Calculated properties

ReRb2CsO4 (space group #121) / SCAN / theoretical band-gap energy 2.00 eV
AuTaH6 (space group R-3m) / DFT-PBEsol / mean atomic volume 6.8 Å3/atom
Cr4BC (space group #97), +0.8% (001) biaxial strain / DFT-r2SCAN / lattice strain Δd/d_0 of the (001) planes -0.719 %
Ir3CuZn4 (space group Pmmm) / DFT-PBEsol (remark: doubtful: it relaxed to a cell whose proportions differ from the given one's by over 8%) / DOS within ~0.4 eV of E_F 0.429 states/eV per atom / energy per atom referenced to the I4/mmm atomic arrangement -5.066 meV/atom
TiNi5Cu2 (space group I4/mmm), +1.6% biaxial strain in the (001) plane, other dimensions held / DFT-r2SCAN (remark: doubtful: the average over energy may be far from the value at the Fermi level itself, and can even change the other way) / DOS within ~0.2 eV of E_F 0.707 states/eV per atom
LiYBaTe3 (space group #11) / DFT-PBEsol / theoretical band-gap energy 0.71 eV
C2H8CdI2N4Se2 (space group #14) / SG4 / average electron effective mass 0.72 m_0
CrRh2Ni9 (space group P4/mmm) / DFT-PBEsol / total magnetic moment per atom 0.27 Bohr magnetons per atom